formula & theory & density of states effective mass of holes calculated with the HSE06 hybrid functional [m₀] \\
\hline
gamma-orthorhombic boron & HSE06 with spin-orbit coupling where it matters, at 300 K & 2.18 \\